Calculated properties

According to PET-OMAD-S (machine-learned potential), LuY4 [I4/m] has an elastic constant C44 of 28.10 GPa, a Poisson's ratio (Hill average) of 0.271, a longitudinal speed of sound in a polycrystal of 3.366 km/s, a transverse speed of sound in a polycrystal of 1.886 km/s and an elastic Debye temperature of 201.1 K.